HSEsol gives a neutral N-site vacancy (next to 4 Ti) in HfTi2N4 in Cmcm, no. 63 (42-site supercell) a density of states within about 0.4 eV of the Fermi level of 0.073 states/eV per atom.